Simulation summary

1. Li$_2$In$_2$TeSe$_3$ [No. 5]: HSE volume 27.9 Å³ per atom